Computed values

(110)-oriented Sc3Ru2Pt surface (space group P4/mmm), 9.1 Å thin film by PBEsol => near-Fermi-level density of states (DOS, window half-width ≈ 0.2 eV) 0.805 states/eV per atom
Hf2Zn (space group I4/mmm) by r2SCAN => near-Fermi-level density of states (DOS, window half-width ≈ 0.2 eV) 0.650 states/eV per atom, Fermi-surface average of vF 4.250 10⁵ m/s
IrNiSi (space group P4/nmm), (001) surface, 11.9 Å film by r²SCAN+rVV10 => near-Fermi-level density of states (DOS, window half-width ≈ 0.2 eV) 0.820 states/eV per atom
CrB-type niobium monoboride (space group Cmcm) by r²SCAN+D3(BJ)-ATM => near-Fermi-level density of states (DOS, window half-width ≈ 0.2 eV) 0.235 states/eV per atom, Fermi-surface average of vF 5.868 10⁵ m/s